Computed values

DFT (r2SCAN) run on Cu (space group Fm-3m, No. 225), Zr_Cu-H_i pair, supercell with 108 lattice sites (remark: not checked against measurements) finished: binding energy (of the most stable configuration found, positive if they attract) = 0.053 eV
DFT (PBEsol) run on lanthanum-doped tetragonal ZrO2 (space group P42/nmc) with La on 6.25% of its cation sites and compensating vacancies on 1.56% of its O sites, epitaxially strained to the (001) plane of the polar phase at -2% biaxial strain, in its own lowest-energy orientation, single Zr30La2O63 SQS (remark: not checked against measurements; the tetragonal cell is distorted, and is tetragonal only on average) finished: shortest edge of the pseudocubic cell = 4.975 Å, middle edge of the pseudocubic cell = 5.179 Å, longest edge of the pseudocubic cell = 5.233 Å